Formula, System, Theory, Remark, Result
one F atom replacing one O atom in amorphous Ga-Zn oxide (Ga:Zn atomic ratio 1:2), "at an O site originally bonded to Ga at 1.89 Å, Zn at 1.96 Å, Zn at 2.01 Å, Zn at 2.02 Å, Fermi level at the conduction band minimum, against ½F2 and ½O2", HSE, a learned potential made the glass; not checked against measurements; one site in one model, formation energy (charge +1) -0.69 eV
CH3CH2CH2C adsorbed on Si-terminated ZrSi2(021) (axes c < a < b), -, r2SCAN+rVV10//rev-vdW-DF2, the same calculation in rev-vdW-DF2 missed its lab check, formation energy (against CH4(g) and H2(g)) 2.86 eV
interstitial O near the interface of amorphous SiO2 on amorphous InGaZnO4, "0.4 Å into the amorphous InGaZnO4 from interface 2, bonded to 1 O + 1 Si at charge +1, bonded to 1 Si + 1 Zn at charge -2, Fermi level at the VBM of amorphous InGaZnO4, against O2 molecules", HSE, one site in one model; the defect moves or rebonds away from this site; not checked against measurements, formation energy (charge 0) 1.18 eV; formation energy (charge -1) 3.28 eV
chlorine-on-oxygen substitutional defect in amorphous indium-gallium-zinc oxide (In:Ga:Zn molar ratio of 1:1:2), "at an O site originally bonded to In at 2.04 Å, Zn at 2.07 Å, Zn at 2.10 Å, In at 2.17 Å, Fermi level at the conduction band minimum, against ½Cl2 and ½O2", HISS, a learned potential made the glass; not checked against measurements; one site in one model; includes a lasting rearrangement of the glass, formation energy (charge +1) 1.20 eV; formation energy (charge -1) 1.40 eV
CH2CHCHCH2O adsorbed on Ru(10-15), -, rev-vdW-DF2, this method missed its lab check, "formation energy (against CH4(g), H2O(g) and H2(g)) 2.04 eV"
CCO adsorbed on the Mo (110) facet, -, r2SCAN+rVV10//rev-vdW-DF2, the same calculation in rev-vdW-DF2 missed its lab check, "formation energy (against CH4(g), H2O(g) and H2(g)) 2.22 eV"
CH2CNHCH adsorbed on Co/Si-terminated CoSi(100), -, rev-vdW-DF2, this method missed its lab check, "formation energy (against CH4(g), NH3(g) and H2(g)) 3.36 eV"
one added water molecule (whole or as two hydroxyls) in amorphous InGaZnO4 of low density (4.75 g/cm³), "at a site beside a void where it rests at charge 0 as two hydroxyls, with O bonded to Zn at 2.00 Å, In at 2.30 Å, In at 2.51 Å, and O bonded to Zn at 2.01 Å, In at 2.19 Å, Fermi level at the conduction band minimum, against water vapour", DD-PBE0, "a learned potential made the glass; not checked against measurements, and a related check on crystals missed; without dispersion; one site in one model", formation energy (charge 0) -0.89 eV
"near-interfacial V_O in an amorphous HfO₂/In₂O₃ bilayer, both layers amorphous", "4.2 Å into the amorphous In2O3 from interface 2, at a site bonded to 4 In, Fermi level at the VBM of amorphous In2O3, against O2 molecules", HISS, one site in one model; the defect moves or rebonds away from this site; not converged with the cell's size; a lower structure may be missing; not checked against measurements, formation energy (charge +2) -4.78 eV
Cl_i in a-Ga-Zn-O (Ga:Zn = 1:1), "at a site where it rests at charge -1 as a chloride ion, with Cl bonded to Zn at 2.32 Å, Ga at 2.63 Å, Fermi level at the conduction band minimum, against ½Cl2", DD-PBE0, a learned potential made the glass; not checked against measurements; one site in one model, formation energy (charge -1) -1.94 eV
nitrogen-on-oxygen substitutional defect in amorphous indium-gallium-zinc oxide (In:Ga:Zn molar ratio of 2:1:1), "at an O site originally bonded to Ga at 1.86 Å, Ga at 1.88 Å, Zn at 2.10 Å, In at 2.14 Å, Fermi level at the conduction band minimum, against ½N2 and ½O2", r²SCAN, "a learned potential made the glass; not checked against measurements, and a related check on crystals missed; one site in one model", formation energy (charge +1) 5.43 eV; formation energy (charge -1) 3.90 eV
Mo(HBr)NBr2 adsorbed on Mo/N-terminated β-Mo2N(001), -, optB88-vdW//rev-vdW-DF2, "the same calculation in rev-vdW-DF2 missed its lab check; a bond is so stretched that an adsorbate may be little more than its pieces; some starts fell apart, so it may be short-lived", "formation energy (against Mo(s), HBr(g), NH3(g) and H2(g)) -3.97 eV"
one F atom replacing one O atom in amorphous Ga-Zn oxide (Ga:Zn atomic ratio 1:5), "at an O site originally bonded to Ga at 1.82 Å, Zn at 1.94 Å, Zn at 2.07 Å, Zn at 2.11 Å, Fermi level at the conduction band minimum, against ½F2 and ½O2", r²SCAN, a learned potential made the glass; not checked against measurements; one site in one model, formation energy (charge +1) -0.84 eV
Ir(CH₂CHCH₂)₂ adsorbed at the (011) face of IrSi with Si termination (axis convention b < a < c), -, rev-vdW-DF2, this method missed its lab check, "formation energy (against Ir(s), CH4(g) and H2(g)) 4.79 eV"
an N vacancy near the interface of SiO2 on GaN(1-100), "4.4 Å into the GaN from interface 2, at a site bonded to 4 Ga, Fermi level at the VBM of GaN, against N2 molecules", HSE, one site in one model; not checked against measurements, formation energy (charge +3) 0.39 eV; formation energy (charge +2) 0.76 eV; formation energy (charge +1) 1.09 eV; formation energy (charge 0) 4.06 eV; formation energy (charge -1) 7.20 eV
interstitial H near the interface of pseudomorphic Si₀.₅Ge₀.₅ on Si(001), "7.4 Å into the Si0.5Ge0.5 from interface 1, bonded to 1 Ge + 1 Si at charge +1, bonded to 1 Si at charge -1, Fermi level at the VBM of Si0.5Ge0.5, against H2 molecules", HSE, one site in one model; not checked against measurements, formation energy (charge +1) 1.33 eV; formation energy (charge 0) 1.86 eV; formation energy (charge -1) 1.79 eV